At the DFT (LDA) level, CaMgYZn (F-43m) shows a density of states within about 0.2 eV of the Fermi level of 0.794 states/eV per atom and a mean Fermi velocity of 3.906 10⁵ m/s.
At the TASK level, the (10-10) GaHfRu surface (P-62m) (d_slab = 6.1 Å) shows a density of states within about 0.2 eV of the Fermi level of 0.889 states/eV per atom.
At the DFT-HSE06 level, Al6Ta (I4/mmm) shows a density of states within about 0.2 eV of the Fermi level of 0.284 states/eV per atom.
According to WC, TiCuSb (I4/mmm) has a density of states within about 0.2 eV of the Fermi level of 0.581 states/eV per atom.